With PBE0-D4//rev-vdW-DF2, we obtain for solid C3H6NSb (SMILES [CH3][Sb]([CH3])[C]#N) (molecular crystal, space group C2/c, 4 formula units per primitive cell) (remark: the same calculation in rev-vdW-DF2 missed its lab check on differences between like compounds; melting and decomposition are ignored) a base-10 logarithm of the vapor pressure in Pa at 25 °C of 0.2, a base-10 logarithm of the vapor pressure in Pa at 75 °C of 2.3, a base-10 logarithm of the vapor pressure in Pa at 125 °C of 3.8 and a sublimation temperature at 1 Torr vapor pressure of 344 K.
Calculations on the reaction Al(N(CH3)2)2I* → Al(N(CH3)2)I* + N(CH3)2* on Al/Cu-terminated θ-CuAl2(101) with harmonic transition-state theory on rev-vdW-DF2 (remark: this method missed its lab check on barriers) yield a decadic logarithm of the forward rate coefficient in s⁻¹ at 200 °C of 7.5, a decadic logarithm of the forward rate coefficient in s⁻¹ at 300 °C of 8.6, a decadic logarithm of the forward rate coefficient in s⁻¹ at 400 °C of 9.5, a common logarithm of the rate constant of the back reaction in s⁻¹ per site, at 300 °C and unit coverages of 8.5 and a log10 of the reactive sticking probability at 300 °C of 0.0.
Calculations on Sb on the N site (Sb_N) in V2N [P-31m] (the lowest of the inequivalent sites) with RPBE on r2SCAN geometries (remark: not checked against measurements) yield a Sb impurity formation energy, referenced to bulk Sb and N2 of 8.17 eV.
With r2SCAN+rVV10, we obtain for a loss peak (mostly the O-H stretch of weakly hydrogen-bonded OH bonded to Ga and W) in the infrared difference spectrum (after less before, reacting groups only, field normal to the surface, 20 cm-1 line width) of the step O-H* + O-WF5* → (O)2WF4* + HF (earlier: WF6 binds at O-H and loses F as HF) on amorphous InGaZnO4 surface carrying 6.9 × 10¹⁴ OH/cm² (1.2 nm² cell) (remark: not checked against measurements; one small patch, and a learned potential made the glass; the product may have lower forms) an integrated IR intensity of a single line as high as the loss peak, per cell of 89 km/mol.
With DFT (PBEsol), we obtain for interstitial F in a stack of amorphous HfO2 sandwiched between TiN(001) electrodes (2.2 Å inside the electrode from interface 1, 8.6×10¹³ per cm²) (remark: one site in one model; the defect moves or rebonds away from this site; only metastable here) a Bader charge of the F atom of -0.85 e.
Calculations on Pt on the Mg site (PtMg) in MgZn7Se8 [F-43m] (an ordered alloy) with r2SCAN with HSE06 band edges (remark: such peaks were too low in GaN) yield a luminescence band maximum for radiative capture of an electron by the defect with charge +1 of 1.34 eV.
Calculations on the band of the C-C stretch of CH3 bonded to C (2 modes per cell) at the reacting site after the step ZnEt2 → ZnEt* + Et* on pristine Rh(111) slab (1.0 nm² cell) with rev-vdW-DF2 (remark: such values missed their lab check in r2SCAN+rVV10; the product may have lower forms) yield a harmonic vibrational frequency (intensity-weighted average) of 988 cm-1.
Calculations on an O atom (neighbours Ga at 1.86 Å (which has 4 O), Ga at 1.94 Å (5 O), Zn at 2.10 Å (4 O)) in amorphous Ga-Zn oxide (Ga:Zn = 1:2) (defect-free, quenched sample 6, 1 eV broadening, energy scale calibrated to ZnO's measured peak) with LAK with a full core hole on r2SCAN geometries (remark: not checked against measurements; a learned potential made the glass) yield an O K-edge XANES peak height (absolute cross section, peak 1 of 2) of 1.17 Mb and a σ_peak (O K-edge, 2nd of 2 peaks) of 0.43 Mb.
With RPBE + defect scattering theory, we obtain for Cl at a vacancy of Al near Al on Cu's site in CuAl [C2/m] (replacing one 2a Cu atom, cell with β = 125°) (remark: not checked against measurements) a direction-averaged residual resistivity per atomic percent in the dilute limit of 16.8 μΩ cm per at.%.
With rev-vdW-DF2, we obtain for the band of the wag of CH2 bonded to two C (one mode per cell) at the reacting site after the step O-H* + Si(nPr)Cl3 → O-Si(nPr)Cl2* + HCl on α-cristobalite SiO2(101) with a single-silanol density of 4.9 nm⁻² (1.6 nm² cell) (remark: not checked against measurements; the product may have lower forms) an out-of-plane IR intensity per cell of 0.1 km/mol.
With RPBE//r2SCAN+rVV10, we obtain for the reaction SiH2(g) + Cl* → SiH2Cl* (insertion in a surface bond) at a surface Ge atom on Cl/Ge(001)-(2×1) (2.56 nm² cell) (remark: not checked against measurements; a structure isn't fully relaxed; other bonds change too) a reaction energy ΔE, separated reactants → product of -2.70 eV.
With DFT (LDA), we obtain for polar Pca2₁ HfO2 containing Y on 6.25% of cation sites together with compensating O-site vacancies on 1.56% of O sites (clamped to the polar phase's (111) plane at 0% biaxial strain, in its own lowest orientation, one quasi-random Hf30Y2O63 cell) (remark: not checked against measurements) an energy above the polar Pca2_1 film of 0.0 meV per formula unit.
Calculations on H loss from SiHI2* to give SiI2* and H* on the Si-terminated (110) facet of Mo3Si already carrying 4.4 Cl adatoms per nm² (1.35 nm² cell) with harmonic transition-state theory on rev-vdW-DF2 (remark: this method missed its lab check on clean surfaces' barriers; the layer rearranges into a higher form than its reference, and a lower one may exist) yield a decadic logarithm of the forward rate coefficient in s⁻¹ at 200 °C of 9.8, a decadic logarithm of the forward rate coefficient in s⁻¹ at 300 °C of 10.4 and a decadic logarithm of the forward rate coefficient in s⁻¹ at 400 °C of 10.8.
With PBEsol on HSE06 geometries, we obtain for Cr on the Si site (CrSi) in β-SiC (3C polytype, charge +1, spin 1/2, about D2d symmetry, nucleus: Si with 4 C at 1.88 to 1.92 Å, 3.09 Å from the atom with the most spin, mean of 4 alike) (remark: the isotropic part lacks core polarization) a Si-29 contact hyperfine constant of -4.58 MHz and a ²⁹Si anisotropic hyperfine parameter b (with A∥ = a + 2b) of 0.52 MHz.
Calculations on one adsorbed Ni atom on the bare (110) surface of InP with HSE06//r2SCAN+rVV10 (remark: the same calculation in r2SCAN+rVV10 missed its lab check on barriers; the adatom is metastable, as it's lower once it enters or rearranges the surface; it lies within the top layers, so is no ordinary adatom) yield an activation energy for adatom hopping along the easiest direction of 0.555 eV and an activation energy for adatom hopping in the second easiest direction of 1.067 eV.
Calculations on MeOH adsorbed on bare amorphous HfO2 (coverage 0.84 per nm², reacted: split into CH3O (on Hf) and H (on O), 1 O-H bond opened) with ωB97M-V//r2SCAN+rVV10 (remark: not checked against measurements; one small patch, and a learned potential made the glass; other products may be lower) yield an energy change on reactive adsorption of the gas-phase molecule (negative if exothermic) of -2.36 eV.
With LAK on r2SCAN geometries, we obtain for magnesium-doped 3C-SiC (F-43m) with [Mg_C] = 7.6×10²⁰ cm⁻³ (1.56% of that sublattice) (periodic array of neutral dopants, at the undoped r2SCAN lattice, site symmetry 3m, no spin-orbit coupling) (remark: not checked against measurements; another form is close in energy, and other methods may prefer it; other states lie between the host-like edges) a computed shift in bandgap energy from the undoped to the doped crystal (host-like band edges) of 0.053 eV.
With hybrid DFT (HSE06), we obtain for vanadium on the Ti site in macedonite (PbTiO3) (remark: less sure for a partly filled d or f shell; the host's gap is unsure; this method missed its lab check) a transition level ε(0/1+) measured from the VBM of 1.05 eV, a transition level ε(0/1+) measured down from the CBM of 2.07 eV, a transition level ε(1-/0) measured from the VBM of 2.37 eV and a transition level ε(1-/0) measured down from the CBM of 0.74 eV.
With hybrid DFT (HSE06), we obtain for a B–Mg defect pair (BAl–MgAl) in AlN (charge 0, spin 1/2, about Cs symmetry, nucleus: N with 3 Al at 1.89 to 1.90 Å, with the most spin) a smallest-magnitude principal value of the ¹⁴N hyperfine tensor of -12.2 MHz, a nitrogen-14 hyperfine interaction tensor eigenvalue with the middle absolute value of -12.3 MHz, a largest-magnitude principal component of the nitrogen-14 hyperfine interaction of 99.4 MHz and a core-polarization correction to the ¹⁴N Fermi-contact hyperfine coupling of -36.8 MHz.
With r2SCAN ΔSCF on r2SCAN+rVV10 geometries, we obtain for a surface O atom (bonded to Ta, and to Zr of the adsorbate; 1.0 Å below the adsorbate-free surface's top heavy atom) beside the adsorbed product of the step O-Zr(C5H5)(NMe2)2* + H2O → O-Zr(C5H5)(NMe2)(OH)* + HNMe2 (earlier: ZrCp(NMe2)3 binds at O-H and loses NMe2 as HNMe2) on non-crystalline Ta2O5 carrying 4.7 OH per nm² of surface (coverage 0.79 per nm²) (remark: its lab check passed, but had no case like this; one small patch, and a learned potential made the glass; the surface is metastable, as it has a lower form; the product may have lower forms) an O 1s core ionization energy (relative to the vacuum level of the surface with no adsorbate, calibrated using one experimental peak) of 534.64 eV, a XPS chemical shift of O 1s from the substrate component of -0.59 eV, an O 1s CLS in the initial-state approximation, relative to the substrate peak of -0.58 eV and a relaxation contribution to the O 1s chemical shift with respect to the substrate peak of -0.01 eV.
With DFT (r2SCAN), we obtain for an O atom (bonded to 1 In and 2 Ga; 2.59 Å from the defect) at an O vacancy holding one H (charge -1; as H on metal; the missing O was bonded to 1 In and 3 Ga; nearest metals Ga at 1.8 Å, Ga at 2.0 Å, In at 2.5 Å, Ga at 2.5 Å and Ga at 3.1 Å) in amorphous In-Ga-Zn-O (In:Ga:Zn = 1:4:1) (remark: such values missed their lab check; a learned potential made the glass; metals trap two of the electrons, and in HSE06 such forms are almost never as stable as charge +1) a ¹⁷O NMR quadrupolar coupling parameter C_Q of 5.57 MHz and a η (EFG) of 0.54.
With DFT (LDA), we obtain for a bilayer of GaSe-type GaInTe2 (Te-Ga-In-Te from the bottom) on GaSe-type GaInTe2 (Te-In-Ga-Te from the bottom) in AbbA BaaB stacking (sites lettered from the bottom, anions in capitals) (remark: not checked against measurements) a vertical separation between the closest atomic planes of neighboring layers of 3.266 Å, a rigid-layer shear (C) mode frequency of 12.8 cm-1 and an interlayer breathing mode of rigid layers of 23.0 cm-1.
Calculations on the 28 In atoms in amorphous In-Ga-Zn-O (In:Ga:Zn = 2:1:2) (defect-free, quenched sample 6) with r2SCAN with semicore states (remark: such values missed their lab check, which had only other elements; a learned potential made the glass) yield an all-site mean magnitude of C_Q (e²qQ/h) for ¹¹⁵In of 207 MHz, a mean indium-115 quadrupolar coupling magnitude C_Q for the 4 atoms with 4 oxygen nearest neighbours of 262 MHz, a mean indium-115 quadrupolar coupling magnitude C_Q for the 13 atoms with 5 oxygen nearest neighbours of 219 MHz and a mean indium-115 quadrupolar coupling magnitude C_Q for the 11 atoms with 6 oxygen nearest neighbours of 173 MHz.
Calculations on the H3PO4-mediated splitting of the Zr–O bond in the Zr(OSiH3)2(OH)-OSiH3 cluster model of zirconium silicate in aqueous media (3 further explicit waters, etchant at 1 mol/L, an alternative to the lowest path found, a path on which the metal first binds the new group) with ωB97M-V/C-PCM//B3LYP-D4 (remark: this method missed its lab check; rough, as a constrained structure stands in for a saddle; the metal has fewer neighbors than in many solids, so may react far more easily than its film; the metal may hold too few waters; ωB97M-V's barriers on metals are below measured ones; forms with a further bridge, which can be much lower, were left out) yield an overall free-energy barrier ΔG‡ (25 °C, largest climb from the reactants or any earlier minimum) of 67.4 kJ mol⁻¹.
Calculations on the reaction NiCpN* → NiN* + (Cp)* on Al-terminated Ni2Al3(10-11) with r2SCAN+rVV10//rev-vdW-DF2 (remark: the same calculation in rev-vdW-DF2 missed its lab check; the surface itself rearranges; only an estimate, as no saddle converged; further bonds break past the saddle) yield an Ea from the adsorbed reactant of 1.01 eV.
Calculations on an O atom (bonded to 2 Ga and 1 Zn at 1.83 to 2.07 Å) in amorphous Ga-Zn oxide (Ga:Zn = 5:1) (defect-free, quenched sample 3) with LAK on r2SCAN geometries (remark: such values missed their lab check; a learned potential made the glass) yield a ¹⁷O NMR quadrupolar coupling parameter C_Q of 4.42 MHz.
Calculations on interstitial O near the interface of amorphous La2O3 on amorphous SiO2 (2.7 Å into the amorphous La2O3 from interface 1, bonded to 2 La + 1 O at charge 0, bonded to 3 La + 1 Si at charge -2) with DFT (r2SCAN) (remark: one site in one model; a metastable level in HSE06; the same calculation in HSE06 missed its lab check) yield a thermodynamic charge-state transition energy (0/-1) measured from the valence band top of amorphous La2O3 of 1.04 eV.
Calculations on Ge–Si bond cleavage in GeH3-SiH3 (SiGe cluster model) by HF2⁻ and NH4⁺ in aqueous solution (3 further explicit waters, etchant at 1 mol/L, its parts already together, direct path with no adduct) with ωB97M-V/C-PCM//B3LYP-D4 (remark: this method missed its lab check; the change with temperature is unreliable; ωB97M-V's barriers for Ge and SiGe are far above those from measured etch rates) yield a log10 of the pseudo-first-order Eyring rate constant per bond in s⁻¹ at 80 °C and 1 mol/L preassociated etchant of -13.5.
With RPBE on r2SCAN+rVV10 geometries, we obtain for one Pb atom on free-standing single-layer h-BN with a tetravacancy (one N and its three neighbours) having 6 H-terminated rim atoms, one H each (remark: the same calculation in r2SCAN+rVV10 missed its lab check) an E_ads at the most favorable site, referenced to the isolated atom, positive for binding of 0.18 eV, an ETS − E_free atom for penetration through the sheet of 2.01 eV, an energy of the most strongly bound site measured from the adatom state on the pristine sheet of -0.16 eV and a saddle-point energy for permeation through the sheet, relative to an adatom on the pristine sheet of 2.02 eV.
With DFT (r2SCAN), we obtain for Li on the Al site (LiAl) in Ti2AlC [P63/mmc] (remark: a structure wasn't relaxed in its final electronic state) a Li Bader charge of 0.83 e, a Li site moment, m(Li) of 0.13 μB, a trace of the relaxation volume tensor of 2.7 Å^3, a minimum Li-Ti distance of 2.91 Å and a minimum Li-Al distance of 3.02 Å.
Calculations on an O–Si defect pair (ON–SiB) in h-BN [P63/mmc] (at the measured lattice, charge -1, spin 1/2, about C1 symmetry, nucleus: B with 3 N at 1.42 to 1.46 Å, 2.58 Å from the atom with the most spin) with hybrid DFT (HSE06) (remark: this charge is never the stable one; in a test radical the isotropic part was over 25% off the all-electron value) yield a smallest-magnitude principal value of the ¹¹B hyperfine tensor of 5.97 MHz, a ¹¹B principal hyperfine component A2 (intermediate in magnitude) of 7.01 MHz, a principal ¹¹B hyperfine coupling constant with the largest absolute value of 8.61 MHz and a part of the ¹¹B hyperfine constant a_iso due to core-electron spin polarization of -0.16 MHz.
Calculations on Al3Sc [Pm-3m] (L12 structure, in uniaxial strain normal to (111), lateral lattice held) with DFT (PBEsol) yield a true stress at 18% tensile strain of 15.8 GPa, a true stress at 21% tensile strain of 15.9 GPa, a true stress at 24% tensile strain of 15.8 GPa, a true stress at 27% tensile strain of 15.7 GPa, a true stress at 30% tensile strain of 15.6 GPa and a true stress at 33% tensile strain of 15.4 GPa.